Compound	System	Theory	Remark	Result
In-Ga-Zn oxide (amorphous, 5:1:3 metal atomic ratio)	In atom (bonded to 6 O at 2.15 to 2.28 Å), quenched structure 5, no defects	r2SCAN	such values missed their lab check, which had only other elements; a learned potential made the glass; the sign means little, as η is near 1	quadrupole coupling constant C_Q of ¹¹⁵In -73 MHz; asymmetry parameter η of the electric field gradient tensor 0.94
glassy HfOF<sub>2</sub>	reaction Hf* + 4 F* + 4 Hacac(g) → Hf vacancy + Hf(acac)4(g) + 4 HF(g) at a top Hf atom (originally bonded to 6 F), 1.39 nm² slab cell	ωB97M-V//r2SCAN+rVV10	r2SCAN+rVV10 missed its lab check on which materials etch; one site of one small amorphous model	ΔE<sub>rxn</sub> per atom removed (overall reaction) 2.62 eV
amorphous indium zinc oxide with an atomic In:Zn ratio of 1:5	Zn atom (bonded to 4 O; to 5 O without the defect; 3.57 Å from the defect) at interstitial H (charge -1; as H on metal; nearest metals Zn at 1.7 Å, Zn at 1.7 Å, Zn at 1.9 Å, Zn at 3.1 Å and Zn at 3.2 Å)	HSE06 on r2SCAN geometries	such values missed their lab check; a learned potential made the glass; usually not the lowest form at this charge	⁶⁷Zn NQCC (C_Q) -22.7 MHz
zircon-type HfSiO<sub>4</sub>	B substituting for Si neighboring Ti substituting for Hf, charge -1, C2v symmetry, local vibrational mode: the highest of 4, in a phonon gap	HSE06 at r2SCAN's lattice	its lab check passed, but had no case like this	harmonic wavenumber ν̃ 862 cm^-1